Computed values

formula; theory; remark; result
O vacancy in amorphous In2O3 (in cells of 150 atoms); HSE06; "a learned potential made the glass; not checked against measurements; the RPA puts such levels lower in energy; leaves out sites that trap nothing; some of its traps are shallow in r2SCAN, and may ionise in a larger cell"; "standard deviation over sites of the transition level (+2/0) 0.29 eV; standard deviation over sites of the transition level (+2/0, after any downhill hop at each charge) 0.17 eV"
interstitial H in amorphous In-W-Zn oxide (In:W:Zn = 3:1:2); HSE06 (relaxed in HSE06); "a learned potential made the glass; not checked against measurements; the RPA puts such levels lower in energy; single trapped electrons weren't searched, and may be lower in hybrids"; "standard deviation over sites of the transition level (+1/-1) 0.24 eV; standard deviation over sites of the transition level (+1/-1, after any downhill hop at each charge) 0.25 eV; standard deviation over sites of the transition level (+1/-1, counting only the hydride at -1) 0.23 eV"
O vacancy holding one H in amorphous Sn-Zn oxide (Sn:Zn = 2:1); HSE06 (relaxed in HSE06); "a learned potential made the glass; not checked against measurements; the RPA puts such levels lower in energy; some of its traps are shallow in r2SCAN, and may ionise in a larger cell; at some sites another trap is over 1 eV lower"; "standard deviation over sites of the transition level (+1/-1) 0.31 eV; standard deviation over sites of the transition level (+1/-1, after any downhill hop at each charge) 0.36 eV"